Computed values

Li2SiO3 (space group Cmc21); r2SCAN+D3(BJ) (remark: doubtful: it includes the strain energy of another functional's geometry); enthalpy of formation -2.83 eV atom⁻¹ [expt.: formation enthalpy -1649.5 kJ/mol (single crystal, 298.15 K)]
Cs6KNaS4 (space group I-42m); r2SCAN+D4 (remark: doubtful: it includes the strain energy of another functional's geometry); enthalpy of formation -1.19 eV atom⁻¹
LaY6LuSi8 (space group Cm); PBEsol; enthalpy of formation -0.87 eV atom⁻¹
In4Ga2Sb5P (space group No. 5); PET-OMat-S (machine-learned potential); enthalpy of formation 0.05 eV atom⁻¹
RhAlIn2 (space group No. 62); PET-OMat-S (machine-learned potential); enthalpy of formation -0.29 eV atom⁻¹
Ti3Sn (space group I4/mmm); optPBE-vdW (remark: doubtful: it includes the strain energy of another functional's geometry); enthalpy of formation -0.26 eV atom⁻¹
Fe2NiTe2 (space group No. 72), sheet, thickness 1 layer; HSE06+D3(BJ) (remark: doubtful: it includes the strain energy of another functional's geometry); enthalpy of formation -0.07 eV atom⁻¹
Cu4In4SeS7 (space group No. 44); PBEsol; enthalpy of formation -0.49 eV atom⁻¹
HfPtSe2Te2 (space group No. 8), sheet, thickness 1 layer; r2SCAN+D3(BJ)-ATM; enthalpy of formation -0.74 eV atom⁻¹
BaY2O2 (space group No. 139); PBEsol; enthalpy of formation -2.35 eV atom⁻¹
HfZrVSe6 (space group No. 146); rev-vdW-DF2; enthalpy of formation -1.09 eV atom⁻¹
Fe2Pt2Ni5 (space group C2/m); r2SCAN; enthalpy of formation -0.09 eV atom⁻¹
Y2Pd5SiGe (space group P4mm); MS-PBEl (remark: doubtful: it includes the strain energy of another functional's geometry); enthalpy of formation -0.94 eV atom⁻¹
Si2AsNO (space group No. 4); HSE06; enthalpy of formation -1.10 eV atom⁻¹
K3Au3As2 (space group R-3m); r2SCAN; enthalpy of formation -0.58 eV atom⁻¹
VSn2Se6 (space group No. 148), sheet, thickness 1 layer; PET-OMat-S (machine-learned potential) (remark: not the ground state; doubtful: it includes the strain energy of another functional's geometry); enthalpy of formation -0.41 eV atom⁻¹